Computed values

rev-vdW-DF2 predicts that CCCH2O/Cu(111) has a minimum adsorbate–surface C–Cu distance of 1.92 Å, a minimum adsorbate–surface O–Cu distance of 2.01 Å, a longest C–C bond in the adsorbed species of 1.46 Å, an intra-adsorbate C–H bond length of 1.11 Å and an intra-adsorbate C–O bond length of 1.43 Å.